First-principles data

* AsS3Sb in No. 62: r²SCAN+rVV10 avg. Bader charge (Sb) 1.28 e, avg. Bader charge (As) 0.92 e, avg. Bader charge (S) -0.73 e